PtTi2Se2Te4 (space group P-6m2) (on the lattice of PtMo2Se2Te4) was studied in PBEsol+DMFT, where its largest lasting moment of a d shell in the paramagnet equals 0.092 μB, its largest instantaneous moment of a d shell equals 1.575 μB and its mass enhancement of the quasiparticles equals 1.071.

HfWMn₄ (space group F-43m) (under uniaxial strain of +3% in the [111] direction) was studied in PBEsol+DMFT, where its largest lasting moment of a d shell in the paramagnet equals 0.803 μB, its largest instantaneous moment of a d shell equals 2.167 μB and its mass enhancement of the quasiparticles equals 1.655.